DFT results

When Mo at the Hg position in cinnabar-type HgSe (substituted fraction x = 1/12) is calculated with rVV10 (remark: doubtful: the moment doesn't fit the electron count, so bands are partly filled on this k-mesh), the net spin moment of the cell is 2.222 μB and the largest spin moment on one atom is 1.738 μB.
When a neutral vacancy on the Ba sublattice in Ba<sub>2</sub>H<sub>6</sub>Ru in No. 225 (36-atom supercell) is calculated with LAK, the net spin moment of the cell is 2 μB and the largest spin moment on one atom is 0.485 μB.
When Ru at the In position in GaInS<sub>3</sub> in No. 169 (substituted fraction x = 1/6) is calculated with optB88-vdW (remark: doubtful: the moment doesn't fit the electron count, so bands are partly filled on this k-mesh), the net spin moment of the cell is 0.624 μB and the largest spin moment on one atom is 0.353 μB.
When Ga substituting for Co in Pb2CoTeO6 in C2/m (1 in 4) is calculated with r2SCAN+rVV10 (remark: doubtful: the moment doesn't fit the electron count, so bands are partly filled on this k-mesh), the net spin moment of the cell is 8.8 μB and the largest spin moment on one atom is 2.596 μB.